Computed values

TaNiB2 (Pnma), r2SCAN structure, axes b < a < c by LAK + Boltzmann transport with a constant mean free path (remark: the same calculation in r2SCAN missed its lab check; so anisotropic that a polycrystal's value can lie far from the mean) => Hall carrier concentration nH at 295 K (from the magnitude of the mean RH) 1.15 ×10²² cm⁻³, 295 K Hall mobility per nm of MFP 2.45 cm² V⁻¹ s⁻¹
cubic Ag₂CdMg (Fm-3m, cubic), r2SCAN structure by r²SCAN + Boltzmann transport with a constant mean free path (remark: this method missed its lab check) => Hall carrier concentration nH at 295 K (from the magnitude of the mean RH) 10.4 ×10²² cm⁻³, 295 K Hall mobility per nm of MFP 0.638 cm² V⁻¹ s⁻¹